Computed values

* amorphous Ti42C17N41 with an Ti vacancy, mean across local environments, one per site: RPBE on r2SCAN geometries (remark: not checked against measurements; a learned potential made the glass; sites were chosen for an easy hop of the host's atom) activation barrier for an adjacent Ti atom to fill the vacancy 1.33 eV
* amorphous TiSi with an Ti vacancy, mean across local environments, one per site: RPBE on r2SCAN geometries (remark: not checked against measurements; a learned potential made the glass; sites were chosen for an easy hop of the host's atom) activation barrier for an adjacent Ti atom to fill the vacancy 0.83 eV